First-principles data

[r²SCAN] CdMg₂O₈Sn₅ [Pm], at 4 GPa: calculated band gap = 0.00 eV
[HSE] BiIn₃O₆ [R3]: calculated band gap = 2.92 eV
[GGA-PBE] Co₃Li₄O₈Ru [R3̄m]: calculated band gap = 0.00 eV
[GGA-PBEsol] Au₃PdSn₄ [P3̄m1]: calculated band gap = 0.00 eV